Strontium substituting for zirconium (Sr_Zr) in ordered Hf₀.₅Zr₀.₅O₂ (Cmmm) was studied in DD-RSH-CAM, where its nearest-neighbour Sr–O distance, charge state -2 equals 2.32 Å and its off-center displacement of Sr (charge state -2) equals 0.00 Å.

Strontium substituting for yttrium (Sr_Y) in yttrium aluminum garnet (Y₃Al₅O₁₂) was studied in DFT-HSE06 (remark: this charge state isn't settled), where its nearest-neighbour Sr–O distance, charge state +3 equals 2.37 Å and its off-center displacement of Sr (charge state +3) equals 0.08 Å.